an unsupported 6-cation-layer HfO2 (001) slab cleaved from the monoclinic P21/c phase (2×1 cell, bare, doped with 1 La for Hf and 1 F for O per 53 Å² cell, dopants in the middle layers) was studied in LDA on r2SCAN+rVV10 geometries (remark: not checked against measurements), where its E_sol(La), hexagonal La2O3 and HF consumed, monoclinic HfO2 and H2O released equals -0.009 eV per La and its unsigned change in vacuum-level step relative to the undoped film equals 0.31 eV.
Within LDA on r2SCAN+rVV10 geometries, a free-standing (-111) film of 6 cation layers cut from monoclinic (P21/c) Hf0.5Zr0.5O2 (Hf and Zr in alternate planes, with 2 H2O taken up on each face, doped with 1 La for Hf and 1 interstitial H per 44 Å² cell, dopants in the middle layers) (remark: not checked against measurements) is found to have a dopant solution energy (H2O and hexagonal La2O3 consumed, monoclinic HfO2 formed) of 0.482 eV per La.
an unsupported 6-cation-layer ZrO2 (-111) slab cleaved from the monoclinic P21/c phase (with 2 H2O taken up on each face, doped with 2 La for Zr and 1 O vacancy per 44 Å² cell, dopants in the second cation layer) was studied in r2SCAN+rVV10 (remark: not checked against measurements), where its energy to incorporate lanthanum from hexagonal La2O3 while expelling monoclinic ZrO2 equals 0.710 eV per La.
a substrate-free GeO2 film (tetragonal rutile, P42/mnm) with (110) orientation and 6 layers of cations (2×1 cell, bare, doped with 2 La for Ge and 1 O vacancy per 36 Å² cell, dopants in the outermost cation layer) was studied in r2SCAN on r2SCAN+rVV10 geometries (remark: not checked against measurements), where its solution energy (taking up hexagonal La2O3 and giving off rutile GeO2) equals -0.360 eV per La and its doping-induced change in the vacuum level difference (dopant-side surface minus opposite surface) equals -3.56 eV.